Simulation summary

Calculations on the initial uptake of MoO2Cl2 after the inhibitor benzenethiol (100 Pa; a layer with a one-molecule gap in each cell wherever it stays) on clean Mo(110) vs. a-Si3N4 bearing 4.3 NH2/nm² and 4.3 NH/nm² (precursor partial pressure 10 Pa) with transition-state theory on r2SCAN+rVV10 (no better than guessing on published processes) (remark: this method missed its lab check on sticking probabilities; first steps on ideal surfaces, not a film's selectivity; one patch of a glass that a learned potential made; the slab has a lower form; this approach missed its lab check on selectivity; uptake on Mo(110) may be too high) yield a log10 of the relative uptake rate on Mo(110) versus Si3N4 at 550 °C of 5.7.